DFT results

Calculations on NH₃* + O* → NH₂* + OH* on the Mo/N-terminated β-Mo₂N(001) surface with rev-vdW-DF2 yield a r(N···H) of the scissile bond in the transition structure of 1.38 Å, a r(H···O) of the newly forming bond in the transition structure of 1.16 Å, an imaginary frequency of the transition state (magnitude, rigid slab) of 836 1/cm, a Bader charge on the adsorbate in the transition state (net) of -1.03 e and a ΔZPE‡ (forward) of -0.12 eV. With rev-vdW-DF2, we obtain for the reaction HiPr-amd* → iPr-amd* + H* on Al/Ni-terminated NiAl(110) (HiPr-amd: N,N'-diisopropylacetamidine, iPr-amd: N,N'-diisopropylacetamidinate) a r(N···H) of the scissile bond in the transition structure of 1.40 Å, an imaginary frequency of the transition state (magnitude, rigid slab) of 888 1/cm, a Bader charge on the adsorbate in the transition state (net) of -0.66 e and a ΔZPE‡ (forward) of -0.20 eV. With rev-vdW-DF2, we obtain for the reaction Ti(N(CH3)2)(NH3)(Cp)* → Ti(N(CH3)2)(NH2)(Cp)* + H* on N/Ti-terminated TiN(100) a r(N···H) of the scissile bond in the transition structure of 1.32 Å, an imaginary frequency of the transition state (magnitude, rigid slab) of 1340 1/cm, a Bader charge on the adsorbate in the transition state (net) of 0.17 e and a ΔZPE‡ (forward) of -0.13 eV. Calculations on the surface dissociation step Hf(NH₂)I₂* + * → Hf(NH)I₂* + H* on Hf/N-terminated HfN(100) with rev-vdW-DF2 (remark: the program warned about an electronic state; the barrier may be too low, as DFT didn't follow the whole path) yield a r(N···H) of the scissile bond in the transition structure of 1.33 Å, an imaginary frequency of the transition state (magnitude, rigid slab) of 1302 1/cm, a Bader charge on the adsorbate in the transition state (net) of -0.76 e and a ΔZPE‡ (forward) of -0.17 eV.